[r2SCAN+rVV10] α-quartz SiO₂(101̄0) with 7.6 vicinal silanols per nm², etch step (*O)SiF3 + HF(g) → *OH + SiF4(g) (HF breaking the last Si-O back bond; once the site has reacted with 2 HF), computational cell spanning 1.31 nm² in the surface plane: newly formed O–H bond distance in the product state = 0.97 Å